First-principles data

Task: estimate the rev-vdW-DF2//r²SCAN+rVV10 result for the reaction [C5H7O2]* + Mo(NtBu)2(NMe2)2 → NMe2* + [C5H7O2]Mo(NtBu)2(NMe2) (Mo(NtBu)2(NMe2)2 = bis(tert-butylimido)bis(dimethylamido)molybdenum) at a full inhibitor layer of acetylacetone (enol) (bound by Hacac + NH2* → C5H7O2* + NH3; 3.4 per nm²), less one molecule per cell, on non-crystalline Si3N4 with 4.3 surface NH2 and 4.3 surface NH per square nanometer (simulation cell cross-section 1.16 nm²) (remark: not checked against measurements; from a constrained structure, not a true saddle; its edge-sharing tetrahedra may be unusually reactive; one patch of a glass that a learned potential made; the slab has a lower form).
Answer: transition-state energy (relative to the separated reactants) 3.73 eV

Task: estimate the r²SCAN+rVV10 result for the reaction C-H* + RuO4 → C-(RuO4·H)* at a full inhibitor layer of (dimethylamino)dimethyl(octyl)silane (bound by SiMe2(nOct)(NMe2) + H* → SiC10H23* + C2H7N; 0.7 per nm²) on methylated a-SiO2 representing SiOCH, with surface densities of 2.8 nm⁻² for Si-CH3 and 1.4 nm⁻² for OH (simulation cell cross-section 1.45 nm²) (remark: not checked against measurements; an unconfirmed saddle; one patch of a glass that a learned potential made; the slab may have a lower form).
Answer: transition-state energy (relative to the separated reactants) 0.77 eV, activation barrier (from the adsorbed state) 1.21 eV and shift of the transition-state energy by the inhibitor (inhibited less uninhibited surface, each at its best site) -0.01 eV

Task: estimate the r²SCAN+rVV10 result for the reaction HfI4 → HfI3* + I* at a full inhibitor layer of (dimethylamino)trimethylsilane (bound by SiMe3(NMe2) → SiC5H14N* + ½ H2; 2.0 per nm²) on pristine W(110) (simulation cell cross-section 1.48 nm²) (remark: not checked against measurements; the inhibitors move aside, over an unknown barrier; the top may be a constrained point on the way into the layer).
Answer: transition-state energy (relative to the separated reactants) -0.34 eV and shift of the transition-state energy by the inhibitor (inhibited less uninhibited surface, each at its best site) 4.85 eV

Task: estimate the optB88-vdW//r²SCAN+rVV10 result for the reaction HfCp(NMe2)3 → Hf(C5H5)(NMe2)2* + NMe2* (HfCp(NMe2)3 = (cyclopentadienyl)tris(dimethylamido)hafnium) at a full inhibitor layer of 3-hexyne (bound by hexyne → C6H9* + ½ H2; 3.2 per nm²), less one molecule per cell, on pristine Ru(0001) (simulation cell cross-section 1.57 nm²) (remark: not checked against measurements).
Answer: transition-state energy (relative to the separated reactants) 1.87 eV, activation barrier (from the adsorbed state) 2.80 eV, shift of the transition-state energy by the inhibitor (inhibited less uninhibited surface, each at its best site) 3.57 eV and reaction energy (from the separated reactants to the adsorbed products) 0.89 eV

Q: What does HSE06-D3(BJ)//r²SCAN+rVV10 give for the reaction [C2H3O2]* + HfCl4 → Cl* + [C2H3O2]HfCl3* at a full inhibitor layer of acetic acid (bound by AcOH + OH* → C2H3O2* + H2O; 5.4 per nm²) on OH-terminated amorphous Al2O3 (7.2 OH nm⁻²) (simulation cell cross-section 1.11 nm²) (remark: not checked against measurements; one patch of a glass that a learned potential made; the reference layer relaxed to a lower form; the slab has a lower form)?
A: The transition-state energy (relative to the separated reactants) is 0.31 eV, the activation barrier (from the adsorbed state) is 2.15 eV and the reaction energy (from the separated reactants to the adsorbed products) is 0.30 eV.